PBEsol run on InGaAlAs3 in P1 finished: lattice constant a = 4.111 Å, lattice constant b = 7.108 Å, lattice constant c = 10.88 Å
PBE+D3(BJ) run on W2SSe3 in P3m1, Br_Se (site 3 of 3), dopant: Br, 16.7% finished: lattice constant a = 3.231 Å, lattice constant c = 12.85 Å, mean distance from the doped site to its 3 nearest neighbours = 2.706 Å, change in volume per atom = 1.042 %